V_O defect in the interface region of SiO2 on GaN(1-100), layer: amorphous SiO2, distance from interface 1: 4.5 Å, bonded atoms: 2 Si by HISS (remark: one site in one model; a metastable level in HSE06; the same calculation in HSE06 missed its lab check) => E_t − E_v (+1/0), GaN 0.76 eV
near-interface H interstitial at Al2SiO5 on GaN(0001), N-face (000-1) GaN/amorphous Al2SiO5 interface 2, 2.3 Å on the a-Al2SiO5 side, bonded to 2 O in charge state +1, to 1 Al in charge state -1 by DFT-HSE06 (remark: one site in one model; this method missed its lab check) => E_t − E_v (+1/-1), GaN 2.71 eV, CTL (+1/-1) depth below the GaN CBM 0.50 eV, +1/-1 CTL referenced to the VBM of amorphous Al2SiO5 3.63 eV, depth of the (+1/-1) defect level below the conduction band edge of amorphous Al2SiO5 2.09 eV
a Ga vacancy near the interface of pseudomorphic Al0.25Ga0.75N on GaN(0001), 1.6 Å into the Al0.25Ga0.75N from interface 1, the Ga face, (0001), of GaN against Al0.25Ga0.75N, at a site bonded to 4 N by DFT-r2SCAN (remark: one site in one model; the defect moves or rebonds away from this site; the same calculation in HSE06 missed its lab check) => E_t − E_v (+3/0), GaN 0.10 eV
Ga on Si's site near the interface of Si3N4 on the polar faces of GaN, 1.7 Å into the amorphous Si3N4 from interface 1, the Ga face, (0001), of GaN against Si3N4, at a site bonded to 4 N by DFT-HSE06 (remark: one site in one model; one charge is only metastable; the glass itself may hold the carrier; involves a charge at which the stack's own anions bond to each other; this method missed its lab check) => E_t − E_v (+1/0), GaN 0.39 eV, CTL (+1/0) depth below the GaN CBM 2.82 eV, +1/0 CTL referenced to the VBM of amorphous Si3N4 -0.09 eV, depth of the (+1/0) defect level below the conduction band edge of amorphous Si3N4 4.54 eV
N-vacancy–2H complex near the interface of an Al2O3 overlayer on GaN(0001), 1.5 Å from the Al2O3/Ga-face GaN(0001) interface (interface 1), on the GaN side by HISS (remark: one site in one model; a metastable level in HSE06; the same calculation in HSE06 missed its lab check) => E_t − E_v (+2/+1), GaN 1.47 eV, E_t − E_v (+1/0), GaN 3.68 eV, E_t − E_v (0/-1), GaN 3.22 eV
an N vacancy near the interface of HfO2 on GaN(0001), 1.5 Å into the GaN from interface 1, the Ga face, (0001), of GaN against HfO2, at a site bonded to 4 Ga by DFT-r2SCAN (remark: one site in one model; a metastable level in HSE06; the same calculation in HSE06 missed its lab check) => E_t − E_v (0/-1), GaN 2.07 eV